a-In-Zn-O (cation ratio In:Zn = 1:2), O atom (bonded to 1 In and 3 Zn; 3.05 Å from the defect) at two interstitial H from a split H2 (charge 0; as one H on metal and a hydroxyl; the metals nearest to either H are Zn at 1.6 Å, Zn at 2.4 Å, Zn at 2.4 Å, Zn at 2.5 Å and In at 2.6 Å) / LAK on r2SCAN geometries (remark: such values missed their lab check; a learned potential made the glass) / quadrupole coupling C_Q of ¹⁷O: 2.59 MHz
a-In-Ga-O (cation ratio In:Ga = 1:5), O atom (bonded to 3 Ga; 2.59 Å from the defect) at an O vacancy holding two H (charge +2; as one H on metal and a hydroxyl; the missing O was bonded to 1 In and 2 Ga; nearest metals Ga at 1.8 Å, Ga at 1.9 Å, In at 2.3 Å, Ga at 3.1 Å and Ga at 3.3 Å) / HSE06 on r2SCAN geometries (remark: such values missed their lab check; a learned potential made the glass) / quadrupole coupling C_Q of ¹⁷O: 5.65 MHz
amorphous mixed oxide of indium, gallium and zinc in the atomic proportions 2:1:1, O atom (bonded to 2 In and 1 Ga; 2.05 Å from the defect) at interstitial H (charge -1; as a hydroxyl; nearest metals Zn at 2.4 Å, Zn at 2.4 Å, Ga at 2.8 Å, In at 2.9 Å and Ga at 3.0 Å) / HSE06 on r2SCAN geometries (remark: such values missed their lab check; a learned potential made the glass; it may ionize in a larger cell; metals trap two of the electrons, and in HSE06 such forms are almost never as stable as charge +1) / quadrupole coupling C_Q of ¹⁷O: 3.88 MHz
amorphous Ga-Zn oxide (Ga:Zn = 2:1), O atom (bonded to 3 Ga; 3.35 Å from the defect) at an O vacancy (charge +2; the missing O was bonded to 2 Ga and 1 Zn; nearest metals Zn at 2.4 Å, Ga at 2.5 Å, Ga at 2.8 Å, Ga at 2.9 Å and Zn at 3.3 Å) / DFT (r2SCAN) (remark: such values missed their lab check; a learned potential made the glass) / quadrupole coupling C_Q of ¹⁷O: 5.36 MHz / field-gradient asymmetry η: 0.27
a-In-Ga-O (cation ratio In:Ga = 3:1), O atom (bonded to 3 In and 1 Ga; 3.91 Å from the defect) at an O vacancy holding two H (charge 0; as two H on metals; the missing O was bonded to 2 In and 2 Ga; nearest metals Ga at 1.8 Å, In at 2.3 Å, Ga at 2.5 Å, In at 2.6 Å and Ga at 3.5 Å) / DFT (r2SCAN) (remark: such values missed their lab check; a learned potential made the glass) / quadrupole coupling C_Q of ¹⁷O: 4.07 MHz / field-gradient asymmetry η: 0.39
amorphous In-Zn oxide (In:Zn = 5:1), O atom (bonded to 2 In and 1 Zn at 1.93 to 2.11 Å), defect-free, quenched sample 3 / r2SCAN with semicore states (remark: such values missed their lab check; a learned potential made the glass) / quadrupole coupling C_Q of ¹⁷O: 3.64 MHz
a-In-Ga-O (cation ratio In:Ga = 2:1), O atom (bonded to 2 In and 2 Ga; 3.39 Å from the defect) at an O vacancy holding one H (charge +1; as H on metal; the missing O was bonded to 2 In and 1 Ga; nearest metals Ga at 1.9 Å, In at 2.3 Å, In at 2.6 Å, In at 3.2 Å and In at 3.4 Å) / DFT (r2SCAN) (remark: such values missed their lab check; a learned potential made the glass) / quadrupole coupling C_Q of ¹⁷O: 2.44 MHz / field-gradient asymmetry η: 0.77
amorphous Ga-Zn oxide (Ga:Zn = 1:1), O atom (bonded to 2 Ga and 1 Zn; 3.18 Å from the defect) at an O vacancy holding one H (charge -1; as H on metal; the missing O was bonded to 1 Ga and 3 Zn; nearest metals Zn at 1.7 Å, Zn at 1.9 Å, Ga at 2.2 Å, Zn at 2.6 Å and Ga at 3.2 Å) / HSE06 on r2SCAN geometries (remark: such values missed their lab check; a learned potential made the glass; metals trap two of the electrons) / quadrupole coupling C_Q of ¹⁷O: 5.43 MHz
amorphous mixed oxide of indium, gallium and zinc in the atomic proportions 2:3:1, O atom (bonded to 1 In and 2 Ga; 2.76 Å from the defect) at an O vacancy holding one H (charge +1; as H on metal; the missing O was bonded to 2 Ga and 1 Zn; nearest metals Ga at 1.7 Å, Zn at 2.2 Å, Ga at 2.2 Å, Zn at 2.8 Å and Ga at 3.2 Å) / LAK on r2SCAN geometries (remark: such values missed their lab check; a learned potential made the glass; includes a lasting rearrangement of the glass) / quadrupole coupling C_Q of ¹⁷O: 4.64 MHz
amorphous In-Ga-Zn oxide (In:Ga:Zn = 1:3:6), O atom (bonded to 1 In, 1 Ga and 1 Zn at 1.84 to 2.10 Å), defect-free, quenched sample 7 / r2SCAN with semicore states (remark: such values missed their lab check; a learned potential made the glass) / quadrupole coupling C_Q of ¹⁷O: 4.74 MHz
a-In-Zn-O (cation ratio In:Zn = 1:1), O atom (bonded to 2 In and 2 Zn; 2.86 Å from the defect) at an O vacancy holding two H (charge +2; as one H on metal and a hydroxyl; the missing O was bonded to 3 In and 1 Zn; nearest metals Zn at 1.8 Å, In at 2.2 Å, In at 2.3 Å, In at 2.8 Å and In at 3.0 Å) / HSE06 on r2SCAN geometries (remark: such values missed their lab check; a learned potential made the glass) / quadrupole coupling C_Q of ¹⁷O: 1.83 MHz
low-density amorphous InGaZnO4 (5.24 g/cm³), O atom (bonded to 2 Ga and 1 Zn; 3.55 Å from the defect) at an O vacancy with one H 2.5 Å away (charge -1; as H on metal; the missing O was bonded to 1 In and 2 Zn; the metals nearest to the vacant site are Zn at 1.2 Å, In at 1.9 Å, Zn at 2.8 Å, Ga at 3.1 Å and Ga at 3.4 Å) / HSE06 on r2SCAN geometries (remark: such values missed their lab check; a learned potential made the glass; metals trap two of the electrons, and in HSE06 such forms are almost never as stable as charge +1) / quadrupole coupling C_Q of ¹⁷O: 6.03 MHz